Simulation summary

We ran LDA on the neutral carbon vacancy (site 2 of 6) in TiMoSiC₃ [#156] (supercell of 48 atoms) and found that its electronic DOS in a window of about ±0.4 eV centered on the Fermi energy is 0.234 states/eV per atom.
We ran PBEsol+DMFT on RuInO4 [P2/c] (remark: not the ground state) and found that its max. long-lived d moment (PM state) is 2.306 μB and its maximum instantaneous local moment of a d shell is 2.631 μB.
When Zr substituting for Ca in CaYAu2Ga4 [Amm2] (1 in 4) is calculated with r²SCAN, the substitutional energy is 0.74 eV.
We ran MS1 on a neutral argon interstitial defect in Cs₂SrCdAs₂ [#115] (48-atom simulation cell, with respect to the elemental phases) (remark: doubtful: it includes the strain energy of another functional's geometry) and found that its E_f is 1.20 eV.
We ran GGA-PBEsol on a lead-on-lithium substitution in rubidium lithium molybdate (RbLiMoO₄) [#9] (sublattice concentration 1/4) (remark: doubtful) and found that its total magnetic moment per cell is 0.500 μB and its largest on-site spin moment is 0.086 μB.
When Ba₄LaO₅(100) [#79] (8.5-Å-thick slab) is calculated with GGA-PBEsol, the work function Φ is 2.37 eV.
We ran GGA-PBEsol on Nb₄C₂SiGe [#187] and found that its electronic DOS in a window of about ±0.2 eV centered on the Fermi energy is 0.388 states/eV per atom, its Hill shear modulus is 105.2 GPa, its VRH Young's modulus is 270.9 GPa, its second-order elastic constant C11 is 308.1 GPa, its second-order elastic constant C12 is 138.1 GPa and its second-order elastic constant C13 is 181.1 GPa.
When Sr₂AuSb(110) [#225] (11.0-Å-thick slab) is calculated with HSE06, the specific surface energy is 0.53 J/m^2.